Computed values

Task: estimate the rev-vdW-DF2//r2SCAN+rVV10 result for tetrakis(dimethylamido)hafnium adsorbed on a full inhibitor layer of dichlorodimethylsilane (bound by SiMe2Cl2 + H* → SiC2H6Cl* + HCl; 2.8 per nm²), less one molecule per cell, on amorphous SiO2 with 4.1 OH per nm² (1.45 nm² cell) (remark: not checked against measurements; one patch of a glass that a learned potential made; the slab has a lower form).
Answer: adsorption energy for molecular (undissociated) adsorption, negative if favourable -0.71 eV